Computed values

Formula; Symmetry; System; Theory; Remark; Result
ordered Hg0.5Zn0.5S0.75Te0.25; No. 156; (11-20) surface, 6.1 Å film; GGA-PBEsol; -; ionization potential 5.5 eV
Pb3SSe2; No. 11; (010) surface, 8.5 Å film; TPSS; doubtful: it includes the strain energy of another functional's geometry; surface energy 0.3 J/m²
Ru2WV3; -; (010) thin film, about 13 Å thick ({110} on the underlying cubic axes), with Mn for the outermost Ru; r²SCAN; -; work function 4.8 eV
A15 V3Pt; Pm-3n; -; GGA-PBEsol; -; formation energy -0.4 eV per atom
InCu3O2; Ibam; neutral Cu-on-In antisite, 36-atom cell, from the pure elements; r²SCAN; -; formation energy 0.6 eV
Al5Ag3; No. 10; neutral Ag_Al center (next to 4 Ag and 8 Al), 32-atom cell; r²SCAN; -; density of states within about 0.4 eV of the Fermi level 0.302 states/eV per atom
ordered Al0.6In0.4P0.6Sb0.4; No. 44; -; r²SCAN; -; "hole mass (harmonic mean over directions) 0.296 m_e; energy of mixing from In5P3Sb2 and Al5P3Sb2 in the Imm2 structure 6.626 meV/atom"
Zr2Ni2Ge3; No. 63; (010) surface, 8.5 Å film; MACE-MPA-0 (machine-learned potential); -; surface energy 0.7 J/m²
Ga2Au8Sb; No. 12; (110) surface, 3.7 Å film; HSE06; -; work function 4.8 eV
gadolinium ditelluride; No. 129; (100) surface, 4.4 Å film; HISS; doubtful; calculated band gap 0.9 eV
NiCo5Se8; No. 119; neutral O_i center, 28-atom cell; N12; -; density of states within about 0.4 eV of the Fermi level 0.630 states/eV per atom
CsCl-type GaRh; -; neutral V_Ga center, 32-atom cell; OFR2; -; density of states within about 0.4 eV of the Fermi level 0.253 states/eV per atom